DFT results

We ran PBEsol on monoclinic GaAl₃AsSb₃ in Cm and found that its average distance from the As site to its 4 nearest neighbors is 2.509 Å.
We ran r2SCAN on iridarsenite (IrAs₂) and found that its average distance from the As site to its 4 nearest neighbors is 2.474 Å.
We ran r2SCAN on monoclinic In₆N₅As in Cm and found that its average distance from the As site to its 4 nearest neighbors is 2.516 Å.
We ran PBEsol on monoclinic OsRu₃As₈ in C2/m and found that its average distance from the As site to its 4 nearest neighbors is 2.467 Å.